Computed values

With r2SCAN on r2SCAN+rVV10 geometries, we obtain for an unsupported (110) slab of rutile GeO2 (space group P42/mnm) containing 6 cation layers (2 × 1 lateral supercell, no passivation, Al_Ge ×2 and V_O ×1 per 36 Å² cell, dopants in the outermost cation plane) (remark: the same calculation in r2SCAN+rVV10 missed its lab check) a segregation energy E_seg relative to the slab centre (negative = favourable) of -0.484 eV per Al. Calculations on a Pca2_1 ZrO2 (111) slab in vacuum (6 cation layers) (P along [001], 1×2 supercell, 2 each of OH⁻ on the (+) polar surface and H⁺ on the (−) polar surface, Zr-site doping with 2 Al plus 1 O vacancy per 92 Å² supercell, Al in cation layer 1 counted from the (+) surface) with one-shot HSE06 on r2SCAN+rVV10 orbitals and geometries (remark: the same calculation in r2SCAN+rVV10 missed its lab check; includes a lasting rearrangement of the host) yield a segregation energy E_seg relative to the slab centre (negative = favourable) of -1.410 eV per Al.